Calculated properties

crystal  space group  system  theory  remark  result
TiZrW$_2$N$_4$  Amm2, #38  -  GGA-PBEsol  -  average DOS within approximately ±0.2 eV of the Fermi level 0.179 states/eV per atom; G$_{VRH}$ 226.1 GPa; VRH-averaged elastic modulus E 551.8 GPa; ν$_H$ 0.220; aggregate compressional wave velocity V$_P$ 7.459 km s⁻¹; polycrystalline transverse sound velocity 4.467 km s⁻¹
WTaTiC$_3$  P$\bar{6}$, #174  -  HSE  -  average DOS within approximately ±0.2 eV of the Fermi level 0.745 states/eV per atom; G$_{VRH}$ 140.0 GPa; VRH-averaged elastic modulus E 364.4 GPa; elastic stiffness coefficient c$_{11}$ 510.3 GPa; elastic stiffness coefficient c$_{12}$ 208.1 GPa; elastic stiffness coefficient c$_{13}$ 131.1 GPa
CuZnI3Br  P1, no. 1  -  r²SCAN+D3(BJ)  -  average DOS within approximately ±0.2 eV of the Fermi level 1.106 states/eV per atom
TiNbTa$_4$  F$\bar{4}$3m, #216  -  MS1  -  average DOS within approximately ±0.2 eV of the Fermi level 1.558 states/eV per atom
BaSr2Mg  Fm-3m  -  r²SCAN  doubtful  average DOS within approximately ±0.2 eV of the Fermi level 0.789 states/eV per atom; ⟨v$_F$⟩ 3.278 10⁵ m/s
AgSbSn$_2$  P4/mmm, #123  -  SCAN+rVV10  -  average DOS within approximately ±0.2 eV of the Fermi level 0.518 states/eV per atom; ⟨v$_F$⟩ 9.343 10⁵ m/s
Ni$_2$AuAg  Fm$\bar{3}$m, #225  -  LDA (VWN)  -  average DOS within approximately ±0.2 eV of the Fermi level 1.543 states/eV per atom; ⟨v$_F$⟩ 1.764 10⁵ m/s; spin polarization near E$_F$ -35.26 %; maximum local spin moment 0.169 Bohr magnetons
Pd$_2$Mg$_3$  P$\bar{3}$m1, #164  -  GGA-PBEsol  -  average DOS within approximately ±0.2 eV of the Fermi level 0.378 states/eV per atom; G$_{VRH}$ 31.73 GPa; VRH-averaged elastic modulus E 83.45 GPa; elastic stiffness coefficient c$_{11}$ 115.4 GPa; elastic stiffness coefficient c$_{12}$ 60.09 GPa; elastic stiffness coefficient c$_{13}$ 47.11 GPa
Sn2Si2CGe3  Amm2  -  GGA-PBEsol  doubtful: the k-mesh, or the interpolation on it, may be too coarse  average DOS within approximately ±0.2 eV of the Fermi level 0.171 states/eV per atom
FePt$_2$Hg  P4/mmm, #123  in the unit cell of FePt$_2$Zn  SOGGA  -  average DOS within approximately ±0.2 eV of the Fermi level 0.533 states/eV per atom; ⟨v$_F$⟩ 5.344 10⁵ m/s; spin polarization near E$_F$ -41.87 %; maximum local spin moment 2.777 Bohr magnetons
Ag5Cu  Pmmm  -  r²SCAN  -  average DOS within approximately ±0.2 eV of the Fermi level 0.258 states/eV per atom
RhPtZnCd  Pmmm, #47  -  r²SCAN  -  average DOS within approximately ±0.2 eV of the Fermi level 0.259 states/eV per atom; directionally averaged bare plasma frequency 5.441 eV; bulk resistivity × MFP, directional mean 14.67 10⁻¹⁶ Ω m²
Ag$_2$ZnGa  I$\bar{4}$m2, #119  -  r²SCAN+D3(BJ)  -  average DOS within approximately ±0.2 eV of the Fermi level 0.292 states/eV per atom; ⟨v$_F$⟩ 9.464 10⁵ m/s
fcc Ir  Fm-3m  -1.5% uniaxial strain along [111]  HSE  -  average DOS within approximately ±0.2 eV of the Fermi level 0.709 states/eV per atom; ⟨v$_F$⟩ 9.652 10⁵ m/s
Ti$_4$IrCu$_3$  P4mm, #99  -  r²SCAN  -  average DOS within approximately ±0.2 eV of the Fermi level 0.670 states/eV per atom
Y2CoAl3  Cm  -  GGA-PBEsol  -  average DOS within approximately ±0.2 eV of the Fermi level 0.803 states/eV per atom; G$_{VRH}$ 36.06 GPa; VRH-averaged elastic modulus E 94.92 GPa; directionally averaged bare plasma frequency 3.188 eV; bulk resistivity × MFP, directional mean 15.79 10⁻¹⁶ Ω m²; ν$_H$ 0.316
RhPd$_5$  P4/mmm, #123  ε$_{biax}$ = -3% in the (100) plane  r²SCAN+D3(BJ)-ATM  -  average DOS within approximately ±0.2 eV of the Fermi level 1.730 states/eV per atom; strain energy 22.25 meV per atom; average in-plane stress (tensile positive) -7.851 GPa
HfTiSn  I4mm  -  r²SCAN  -  average DOS within approximately ±0.2 eV of the Fermi level 0.775 states/eV per atom; ⟨v$_F$⟩ 2.310 10⁵ m/s; directionally averaged bare plasma frequency 2.463 eV; free-carrier plasma energy in the ab plane 2.058 eV; Drude plasma energy ħω_p along the c axis 3.120 eV; bulk resistivity × MFP, directional mean 26.58 10⁻¹⁶ Ω m²
Mn$_2$CoGa  F$\bar{4}$3m, #216  ε$_{biax}$ = +3.6% in the (001) plane  PBEsol+SOC  -  average DOS within approximately ±0.2 eV of the Fermi level 0.983 states/eV per atom; maximum local spin moment 3.109 Bohr magnetons; maximum magnitude of the site-projected orbital moment 0.058 Bohr magnetons
ZrAu  Cmcm, #63  -  r²SCAN  -  average DOS within approximately ±0.2 eV of the Fermi level 1.051 states/eV per atom; ⟨v$_F$⟩ 2.581 10⁵ m/s; directionally averaged bare plasma frequency 3.623 eV; bulk resistivity × MFP, directional mean 13.04 10⁻¹⁶ Ω m²
PtAu3  Pmm2  -  BEEF-vdW  -  average DOS within approximately ±0.2 eV of the Fermi level 0.432 states/eV per atom; ⟨v$_F$⟩ 7.273 10⁵ m/s
Sn$_3$Si$_4$C$_3$  R3m, #160  ε$_{biax}$ = +2% in the (0001) plane  GGA-PBEsol  doubtful  average DOS within approximately ±0.2 eV of the Fermi level 0.200 states/eV per atom; strain energy 5.997 meV per atom
ZrCuIn$_2$  P4/mmm, #123  in the unit cell of ZrAgIn$_2$  WC  -  average DOS within approximately ±0.2 eV of the Fermi level 0.401 states/eV per atom; ⟨v$_F$⟩ 5.540 10⁵ m/s
PtCu$_2$  Cmcm, #63  -  r²SCAN  -  average DOS within approximately ±0.2 eV of the Fermi level 0.332 states/eV per atom
CaPtP  P6$_3$/mmc, #194  -  rev-vdW-DF2  -  average DOS within approximately ±0.2 eV of the Fermi level 0.527 states/eV per atom
TaZnGaMg  I$\bar{4}$m2, #119  -  GGA-PBEsol  -  average DOS within approximately ±0.2 eV of the Fermi level 0.773 states/eV per atom; ⟨v$_F$⟩ 3.330 10⁵ m/s; G$_{VRH}$ 53.78 GPa; VRH-averaged elastic modulus E 139.0 GPa; elastic stiffness coefficient c$_{11}$ 169.6 GPa; elastic stiffness coefficient c$_{12}$ 63.06 GPa
CoNiCu$_2$  I$\bar{4}$m2, #119  -  LAK  -  average DOS within approximately ±0.2 eV of the Fermi level 0.916 states/eV per atom; ⟨v$_F$⟩ 2.858 10⁵ m/s; spin polarization near E$_F$ -69.98 %; maximum local spin moment 2.015 Bohr magnetons
V5Pt  Cmmm  on the lattice of Ta5Pt  r²SCAN  doubtful  average DOS within approximately ±0.2 eV of the Fermi level 1.188 states/eV per atom; spin polarization near E$_F$ -53.86 %; maximum local spin moment 2.144 Bohr magnetons
TaNb$_3$Mo$_4$  Pmmm, #47  -  GGA-PBEsol  -  average DOS within approximately ±0.2 eV of the Fermi level 0.593 states/eV per atom; G$_{VRH}$ 88.45 GPa; VRH-averaged elastic modulus E 235.9 GPa; ν$_H$ 0.334; aggregate compressional wave velocity V$_P$ 5.744 km s⁻¹; polycrystalline transverse sound velocity 2.869 km s⁻¹
BaAgZn2Ga  Imm2  at 2 GPa  vdW-DF3-opt1  -  average DOS within approximately ±0.2 eV of the Fermi level 0.494 states/eV per atom
Ba3Ca  Fm-3m  -  HSE  -  average DOS within approximately ±0.2 eV of the Fermi level 1.492 states/eV per atom
TaWCN  Pmn2$_1$, #31  -  GGA-PBEsol  -  average DOS within approximately ±0.2 eV of the Fermi level 0.293 states/eV per atom; G$_{VRH}$ 221.0 GPa; VRH-averaged elastic modulus E 554.0 GPa; ν$_H$ 0.254; aggregate compressional wave velocity V$_P$ 6.524 km s⁻¹; polycrystalline transverse sound velocity 3.748 km s⁻¹